Computed values

According to HSE06 hybrid DFT, K<sub>2</sub>Na<sub>2</sub>SiO<sub>4</sub> [C2/m, no. 12] (remark: without LO-TO splitting) has a top optical phonon of 689 cm⁻¹.
At the HSE06 hybrid DFT level, CaMo<sub>2</sub>O<sub>4</sub> [I4<sub>1</sub>/amd, no. 141] (uniaxially strained by +2.4% along [100]) (remark: without LO-TO splitting) shows a top optical phonon of 594 cm⁻¹.
According to DFT (PBEsol), ordered CsLiSe<sub>0.5</sub>Te<sub>0.5</sub> [P4mm, no. 99] (remark: without LO-TO splitting) has a top optical phonon of 328 cm⁻¹.
According to HSE06 hybrid DFT, Ga<sub>2</sub>PN [P4/mmm, no. 123] (+2.4% (001) biaxial strain, out-of-plane dimension fixed) (remark: without LO-TO splitting) has a top optical phonon of 385 cm⁻¹.